DFT results

B2PSb in R3m, +3% biaxial strain in the (11-20) plane | DFT-r2SCAN | average volume per atom 15.6 Å³/atom
CoCr₂ in Fd3̄m, biaxial ε∥ = -1%, (111) plane | DFT-HSE06 (remark: without LO-TO splitting) | top zone-centre optical mode 320 cm^-1
AlNbMn in P6₃/mmc, same cell size and shape as TiNbAl | TM (remark: doubtful) | D(E) averaged from about 0.2 eV below to about 0.2 eV above EF 0.696 states/eV per atom
Zn₂MgS₃ in P3m1 | DFT-PBEsol | average volume per atom 20.2 Å³/atom
In₄As₂PSb in I4̄, biaxial ε∥ = +2%, (001) plane | DFT-HSE06 | calculated band gap Eg 0.27 eV
Al₃Co in P4/mmm, same cell size and shape as TiAl₃ | HISS | D(E) averaged from about 0.2 eV below to about 0.2 eV above EF 0.243 states/eV per atom | average Fermi velocity 10.14 10⁵ m/s
ZnYBa in P4/mmm | DFT (LDA) | average volume per atom 29.8 Å³/atom
Cu2CdGeTe2Se2 in Fmm2 | DFT-HSE06 | calculated band gap Eg 0.64 eV
AlNb₄SiC₂ in P6̄m2 | vdW-DF3-opt1 (remark: doubtful: it includes the strain energy of another functional's geometry) | heat of formation -0.61 eV atom⁻¹
AgLiMg₂ in Fm3̄m | DFT-PBEsol | D(E) averaged from about 0.2 eV below to about 0.2 eV above EF 0.340 states/eV per atom | average Fermi velocity 10.22 10⁵ m/s | directionally averaged bare plasma frequency 7.491 eV | ⟨ρλ⟩ (orientational average) 9.559 10⁻¹⁶ Ω m²
Heusler SnCo₂Sc, biaxial ε∥ = +3%, (001) plane | MS1 | magnetization M 0.47 Bohr magnetons per atom; vs experiment: unstrained SnCo2Sc (Fm-3m): saturation moment per atom = 0.255 μB (at 4.2 or 5 K)
Ti₃ZrHf₂N₆ in C2/m | PET-OMat-S (machine-learned potential) | lowest q = 0 optical phonon frequency ν_opt (minus sign if imaginary) 82.70 cm^-1